First-principles data

compound, case, functional, remark, result
HCOOH(a) → HCO(a) + OH(a) on Ru(0001) precovered with 2.9 × 10¹⁴ CH2CHCH2/cm², in-plane cell area 1.02 nm², harmonic transition-state theory on r2SCAN+rVV10//rev-vdW-DF2, the same calculation in rev-vdW-DF2 missed its lab check on clean surfaces' barriers, log₁₀ of the forward rate constant kf (s⁻¹) at 200 °C 10.9; log₁₀ of the forward rate constant kf (s⁻¹) at 300 °C 11.2; log₁₀ of the forward rate constant kf (s⁻¹) at 400 °C 11.4
reaction Al(hfac)(CH3)* → Al(hfac)* + CH3* on Rh(100), hfac: hexafluoroacetylacetonate, harmonic transition-state theory on RPBE//rev-vdW-DF2, -, "log₁₀ of the forward rate constant kf (s⁻¹) at 200 °C 3.1; log₁₀ of the forward rate constant kf (s⁻¹) at 300 °C 4.6; log₁₀ of the forward rate constant kf (s⁻¹) at 400 °C 5.7; log10 of the reverse rate constant in s⁻¹ at 300 °C, per site at unit coverages 11.1"
the reaction CHCCCHCHO* + O* → CHCCCHCO* + OH* on Ir(100), -, harmonic transition-state theory on rev-vdW-DF2, this method missed its lab check on barriers, "log10 k_fwd (s⁻¹ per site, unit coverages) at 200 °C 2.6; log10 k_fwd (s⁻¹ per site, unit coverages) at 300 °C 4.4; log10 k_fwd (s⁻¹ per site, unit coverages) at 400 °C 5.7"
C2H4* → CH2CH* + H* on the Al-terminated Ni2Al3(10-11) surface, -, harmonic transition-state theory on rev-vdW-DF2, this method missed its lab check on barriers, "log₁₀ of the forward rate constant kf (s⁻¹) at 200 °C 0.1; log₁₀ of the forward rate constant kf (s⁻¹) at 300 °C 2.4; log₁₀ of the forward rate constant kf (s⁻¹) at 400 °C 4.0; log10 of the reverse rate constant in s⁻¹ at 300 °C, per site at unit coverages 4.6; log10 of the fraction of gas-phase collisions with the surface that lead to reaction at 300 °C -0.3"
dissociation of adsorbed AlH2(acac) into AlH(acac)* and H* on Mo(110), acac: acetylacetonate, harmonic transition-state theory on optB88-vdW//rev-vdW-DF2, the same calculation in rev-vdW-DF2 missed its lab check on barriers, "log₁₀ of the forward rate constant kf (s⁻¹) at 200 °C 12.7; log₁₀ of the forward rate constant kf (s⁻¹) at 300 °C 12.8; log₁₀ of the forward rate constant kf (s⁻¹) at 400 °C 12.9; log10 of the reverse rate constant in s⁻¹ at 300 °C, per site at unit coverages 10.9; log10 of the fraction of gas-phase collisions with the surface that lead to reaction at 300 °C 0.0"
the reaction Cu(Me-amd)* → Cu(CH3NC(CH3)NCH2)* + H* on Al-terminated θ-CuAl2(001) precovered with 21.9 Cu per nm², "1.46 nm² cell, Me-amd: N,N'-dimethylacetamidinate", harmonic transition-state theory on RPBE//rev-vdW-DF2, "the surface itself rearranges; the layer rearranges into a lower form than its reference; an adsorbed state may be short-lived; the layer has a lower arrangement that the search missed; counts from the reactant's rearranged layer; the top may be too high, as its layer is in a higher form than the reactant's; the layer is metastable; may be too fast, as any rise to the separated fragments isn't counted", log₁₀ of the forward rate constant kf (s⁻¹) at 200 °C -5.1; log₁₀ of the forward rate constant kf (s⁻¹) at 300 °C -2.0; log₁₀ of the forward rate constant kf (s⁻¹) at 400 °C 0.1
elementary step Hf(NH)Cl3* → Hf(NH)Cl2* + Cl* at the Hf/N-terminated (100) surface of HfN, -, harmonic transition-state theory on r2SCAN+rVV10//rev-vdW-DF2, the same calculation in rev-vdW-DF2 missed its lab check on barriers, "log₁₀ of the forward rate constant kf (s⁻¹) at 200 °C 2.9; log₁₀ of the forward rate constant kf (s⁻¹) at 300 °C 4.7; log₁₀ of the forward rate constant kf (s⁻¹) at 400 °C 5.9; log10 of the reverse rate constant in s⁻¹ at 300 °C, per site at unit coverages 9.3"
Al(C2H5)3* → Al(C2H5)2* + C2H5* on N(CH3)2-precovered (3.4 nm⁻²) Al/Sc-terminated Al3Sc(111), in-plane cell area 1.16 nm², harmonic transition-state theory on RPBE//rev-vdW-DF2, "the layer rearranges into a higher form than its reference, and a lower one may exist; may be too fast, as any rise to the separated fragments isn't counted; the reactant is unbound in this method, so this means little", log₁₀ of the forward rate constant kf (s⁻¹) at 200 °C -16.0; log₁₀ of the forward rate constant kf (s⁻¹) at 300 °C -11.6; log₁₀ of the forward rate constant kf (s⁻¹) at 400 °C -8.4
decomposition of SiHCl3* to SiHCl2* + Cl* on Co/Si-terminated CoSi(100) preloaded with 1.9 (Cp)/nm², in-plane cell area 1.56 nm², harmonic transition-state theory on RPBE//rev-vdW-DF2, "DFT didn't follow the whole path; the reactant is unbound in this method, so this means little", log₁₀ of the forward rate constant kf (s⁻¹) at 200 °C 6.8; log₁₀ of the forward rate constant kf (s⁻¹) at 300 °C 7.7; log₁₀ of the forward rate constant kf (s⁻¹) at 400 °C 8.4
elementary step Al(C2H5)2F* → Al(C2H5)2* + F* at the Al/Ru-terminated (110) surface of RuAl, -, harmonic transition-state theory on RPBE//rev-vdW-DF2, -, "log₁₀ of the forward rate constant kf (s⁻¹) at 200 °C 8.5; log₁₀ of the forward rate constant kf (s⁻¹) at 300 °C 9.3; log₁₀ of the forward rate constant kf (s⁻¹) at 400 °C 9.9; log10 of the reverse rate constant in s⁻¹ at 300 °C, per site at unit coverages 12.5; log10 of the fraction of gas-phase collisions with the surface that lead to reaction at 300 °C -4.3"
the reaction CH3CCH3* → CH3CCH2* + H* on Ni/Si-terminated NiSi(010) (axes b < a < c), -, harmonic transition-state theory on optB88-vdW//rev-vdW-DF2, "the same calculation in rev-vdW-DF2 missed its lab check on barriers; the barrier may be too low, as DFT didn't follow the whole path", "log₁₀ of the forward rate constant kf (s⁻¹) at 200 °C 3.2; log₁₀ of the forward rate constant kf (s⁻¹) at 300 °C 4.9; log₁₀ of the forward rate constant kf (s⁻¹) at 400 °C 6.0; log10 of the reverse rate constant in s⁻¹ at 300 °C, per site at unit coverages 4.8"
the reaction MoH2Cp2* → MoHCp2* + H* on Si-terminated tetragonal MoSi2(112) precovered with 3.6 N(CH3)2 per nm², 1.65 nm² cell, harmonic transition-state theory on optB88-vdW//rev-vdW-DF2, "the same calculation in rev-vdW-DF2 missed its lab check on clean surfaces' barriers; may be too fast, as any rise to the separated fragments isn't counted", log₁₀ of the forward rate constant kf (s⁻¹) at 200 °C 4.1; log₁₀ of the forward rate constant kf (s⁻¹) at 300 °C 5.6; log₁₀ of the forward rate constant kf (s⁻¹) at 400 °C 6.7
dissociation step Mo(NH2)(HI)I3(ad) → Mo(NH2)I3(ad) + HI(ad) on β-Mo2N(001) with mixed Mo/N termination, -, harmonic transition-state theory on rev-vdW-DF2, "this method missed its lab check on barriers; the program warned about an electronic state; only an estimate, as no saddle converged", log₁₀ of the forward rate constant kf (s⁻¹) at 200 °C 10.8; log₁₀ of the forward rate constant kf (s⁻¹) at 300 °C 11.1; log₁₀ of the forward rate constant kf (s⁻¹) at 400 °C 11.3
CH3CCHCCH2* → CH2CCHC* + CH3* on Co/Si-terminated CoSi2(110), -, harmonic transition-state theory on rev-vdW-DF2, this method missed its lab check on barriers, "log₁₀ of the forward rate constant kf (s⁻¹) at 200 °C -3.8; log₁₀ of the forward rate constant kf (s⁻¹) at 300 °C -0.8; log₁₀ of the forward rate constant kf (s⁻¹) at 400 °C 1.3; log10 of the reverse rate constant in s⁻¹ at 300 °C, per site at unit coverages 5.4"
SiH3Cl* dissociation into SiH3* and Cl* on Si-terminated TaSi2(10-12) with 6.5 preadsorbed I atoms per nm², in-plane cell area 1.53 nm², harmonic transition-state theory on rev-vdW-DF2, "this method missed its lab check on clean surfaces' barriers; the surface itself rearranges; an adsorbed state may be short-lived; the barrier may be far too high, as the path may not begin at the reactant's lowest pose; the search may have missed a lower arrangement of the layer", log₁₀ of the forward rate constant kf (s⁻¹) at 200 °C -7.7; log₁₀ of the forward rate constant kf (s⁻¹) at 300 °C -4.6; log₁₀ of the forward rate constant kf (s⁻¹) at 400 °C -2.4
surface reaction Ti(CH3)Cl3* + SiCl3* → Ti(CH3)Cl2* + SiCl4* on the Si-terminated C49-TiSi2(021) surface (axes a < c < b), -, harmonic transition-state theory on optB88-vdW//rev-vdW-DF2, "the same calculation in rev-vdW-DF2 missed its lab check on barriers; an adsorbed state has a lower form, perhaps behind a barrier; the path may rise further; only an estimate, as no saddle converged; further bonds break past the saddle", "log10 k_fwd (s⁻¹ per site, unit coverages) at 200 °C 9.9; log10 k_fwd (s⁻¹ per site, unit coverages) at 300 °C 10.2; log10 k_fwd (s⁻¹ per site, unit coverages) at 400 °C 10.5"
reaction Ni(tmeda)* → Ni(CH3N(CH3)CH2CHN(CH3)CH3)* + H* on Al-terminated NiAl(100), tmeda: tetramethylethylenediamine, harmonic transition-state theory on rev-vdW-DF2, "this method missed its lab check on barriers; the barrier may be too low, as DFT didn't follow the whole path", "log₁₀ of the forward rate constant kf (s⁻¹) at 200 °C 3.3; log₁₀ of the forward rate constant kf (s⁻¹) at 300 °C 5.1; log₁₀ of the forward rate constant kf (s⁻¹) at 400 °C 6.4; log10 of the reverse rate constant in s⁻¹ at 300 °C, per site at unit coverages 0.0"
elementary step *CH2CCC → *CHCCC + *H over Sc/Si-terminated ScSi(010) (lattice parameters ordered c < a < b), -, harmonic transition-state theory on RPBE//rev-vdW-DF2, -, "log₁₀ of the forward rate constant kf (s⁻¹) at 200 °C 2.4; log₁₀ of the forward rate constant kf (s⁻¹) at 300 °C 4.3; log₁₀ of the forward rate constant kf (s⁻¹) at 400 °C 5.6; log10 of the reverse rate constant in s⁻¹ at 300 °C, per site at unit coverages 6.0"
the reaction NH2N* → NHN* + H* on Pt(111), -, harmonic transition-state theory on optB88-vdW//rev-vdW-DF2, the same calculation in rev-vdW-DF2 missed its lab check on barriers, "log₁₀ of the forward rate constant kf (s⁻¹) at 200 °C 6.2; log₁₀ of the forward rate constant kf (s⁻¹) at 300 °C 7.4; log₁₀ of the forward rate constant kf (s⁻¹) at 400 °C 8.3; log10 of the reverse rate constant in s⁻¹ at 300 °C, per site at unit coverages 6.9"